When hexagonal Br5ClCs6 [P-62m] is calculated with PBEsol, the mean electronic relative permittivity is 2.649, the long-wavelength refractive index (mean over directions) is 1.628 and the birefringence (extraordinary less ordinary index) is 0.028.
When Ba3SnTe4 [Pm-3m] is calculated with r2SCAN (remark: doubtful: the cell and its end members may not have kept one structure), the energy of mixing from SnTe and BaTe in the Fm-3m structure is 68.26 meV/atom.